Simulation summary

GeS2 (Fdd2), -1.6% uniaxial strain along [010] by PBEsol => longest distance from S to its first shell of neighbours 2.234 Å, mean transverse strain 0.184 %
TiPt2S3Se3 (Cm), -2.25% biaxial strain in the (001) plane by r2SCAN+D3(BJ) => longest distance from S to its first shell of neighbours 2.501 Å, strain normal to the (001) plane 2.447 %
In2S (Cmcm), -3% biaxial strain in the (001) plane by r2SCAN => longest distance from S to its first shell of neighbours 2.999 Å, strain normal to the (001) plane 0.683 %
C3S2 (Cmce) by HSE06+D3 => longest distance from S to its first shell of neighbours 1.542 Å